Q: What does HSE06 on r2SCAN geometries give for an In atom (bonded to 5 O; 2.80 Å from the defect) at interstitial H (charge -1; as a hydroxyl; nearest metals Zn at 2.5 Å, Zn at 2.6 Å, In at 2.7 Å, In at 2.7 Å and In at 2.8 Å) in amorphous In-Zn-O with In:Zn = 5:1 (remark: such values missed their lab check, which had only other elements; a learned potential made the glass; it may ionize in a larger cell; metals trap two of the electrons, and in HSE06 such forms are almost never as stable as charge +1)?
A: The quadrupole coupling constant C_Q of ¹¹⁵In is -323 MHz.